rev-vdW-DF2//r2SCAN+rVV10 gives the reaction O-H* + O-Sn(NMe2)3* → (O)2Sn(NMe2)2* + HNMe2 (later ligand exchange; following O-H* + Sn(NMe2)4 → O-Sn(NMe2)3* + HNMe2; the grafted Sn is bonded to one O and one OH of the surface) on hydroxylated beta-Ga$_{2}$O$_{3}$ (010) surface with 5.8 terminal and 5.8 bridging OH groups per square nanometre (1.37 nm² surface cell) (remark: r2SCAN+rVV10 missed its lab check on barriers; a higher saddle may lie on the way; the path ends above the lowest product, and the step's own rise may be far lower) an overall barrier (largest rise from any state to a later one, desorption included) of 1.42 eV.
PBEsol on HSE06 geometries predicts that W$_{Hf}$-C$_{O}$ in HfZrO$_{4}$ (space group Pc, #7) (polar orthorhombic phase, Hf and Zr in alternate (001) planes, charge -1, spin 1/2, on the O site with 1 Hf and 2 Zr at a mean 2.11 Å, about C1 symmetry, nucleus: Hf with 7 O at 2.03 to 2.28 Å, 3.75 Å from the atom with the most spin) (remark: hardly checked against measurements for such a metal; the isotropic part lacks core polarization) has an isotropic ¹⁷⁷Hf hyperfine coupling a of 1.67 MHz and an axial ¹⁷⁷Hf hyperfine coupling b (A∥ = a + 2b) of 0.45 MHz.
HSE06-D3(BJ)//r2SCAN+rVV10 gives the reaction SiHCl2* → SiHCl* + Cl* (decomposition of an adsorbed fragment; the group's Cl moves to a surface Ge atom that is bonded to its site, and its Si atom bonds to a surface Ge atom that is bonded to its site) at neighbouring atoms of two dimers in one row (Ge-SiHCl2 and Ge-H) on clean Ge(001)-(2×1) apart from the reaction site (2.56 nm² surface cell) (remark: not checked against measurements; a state with two lone dangling bonds may have a lower, spin-polarized form; the reference surface relaxed to a lower form) a reaction energy of 0.35 eV.
ωB97M-V//r2SCAN+rVV10 gives O$_{2}$ adsorbed on bare tetragonal SrTiO$_{3}$(001) with TiO$_{2}$ termination (adsorbed without dissociation, 0.83/nm²) (remark: not checked against measurements; the real surface's reconstruction is left out) an adsorption energy (negative if bound) of -0.21 eV.